ordered In0.5Al0.5S (space group I4/mcm, tetragonal)
functional: SG4
atomic volume: 21.8 Å^3/atom

CsCaInBr2Cl4 (space group C2, monoclinic)
functional: LDA+U
atomic volume: 33.4 Å^3/atom

Cu2ScAlSe4 (space group I-42m, tetragonal)
functional: HSE06
theoretical bandgap: 2.31 eV

Co3Ga2Ge (space group Cmmm, orthorhombic), [100], [001] shear strain component = +3.6%
functional: MACE-MPA-0 (machine-learned potential)
strain energy: 4.186 meV per atom
tangential stress: 3.146 GPa

MoAgNi2 (space group I-4m2, tetragonal)
functional: r2SCAN
phonon contribution to the basal-plane electrical resistivity at 300 K: 22.74 μΩ·cm
300 K lattice-scattering resistivity along c: 90.18 μΩ·cm
electron-phonon interaction constant lambda: 0.355
conduction-electron mean free path at 300 K: 4.127 nm

Cd2Zn3S2Se3 (space group Imm2, orthorhombic), (001) plane strained biaxially by +0.5%
functional: r2SCAN
lowest zone-centre optic mode frequency (negative when imaginary): 35.18 cm⁻¹
relative permittivity ε_r (electronic contribution, averaged over directions): 6.128
isotropically averaged refractive index n(λ → ∞): 2.476

Al4N3P (space group P3m1, trigonal)
functional: HSEsol
atomic volume: 12.3 Å^3/atom

MgScCuSn (space group F-43m, cubic), lattice fixed to that of MgScPdSn
functional: HISS
lowest zone-centre optic mode frequency (negative when imaginary): 85.53 cm⁻¹